DFT results

Ti2RuPt (space group P4/mmm); r2SCAN; R at λ = 450 nm 50 %; R at λ = 550 nm 48 %; R at λ = 633 nm 52 %; R at λ = 650 nm 53 %